Simulation summary

[HSE06 hybrid DFT] monoclinic HgSn₂Pb₂S₅ (Cm, No. 8), (001) plane strained biaxially by +0.5%: volume = 26.2 Å³ per atom
[DFT (PBEsol)] GaAl3As2P2 (Pm) (remark: doubtful): hole mass (harmonic mean over directions) = 0.267 m_e
[vdW-DF2] tetragonal samarium oxyfluoride (SmOF) (P4/nmm, No. 129): net moment = 1.67 μB per atom
[GW (G₀W₀@PBEsol)] tetragonal Sr₂OTe (P4/nmm, No. 129), P = 6 GPa: onset of strong absorption (10 per μm) = 4.074 eV, reflectance at 589 nm = 15.09 %, refractive index at 589 nm = 2.270, extinction coefficient at 589 nm = 0.000, refractive index at 193 nm = 2.381, extinction coefficient at 193 nm = 1.291